Q: What does r2SCAN+rVV10 give for a cubic Nb3Al2C(100)/cubic ScN(100) junction?
A: The smallest cross-interface atomic separation is 1.99 angstrom and the interface dipole (ID) is 0.590 eV.

Q: What does r2SCAN+rVV10 give for a TaN(11-20) [P-6m2]/hexagonal AgCoO2(0001) junction?
A: The smallest cross-interface atomic separation is 2.77 angstrom and the interface dipole (ID) is 0.686 eV.

Q: What does r2SCAN+rVV10 give for P4/nmm AgLaOS(001) on F-43m BP(100)?
A: The smallest cross-interface atomic separation is 2.13 angstrom.

Q: What does r2SCAN+rVV10 give for a hcp Os(0001)/NaCl-type LiH(100) junction, lattice match 2?
A: The smallest cross-interface atomic separation is 1.76 angstrom and the interface dipole (ID) is 4.26 eV.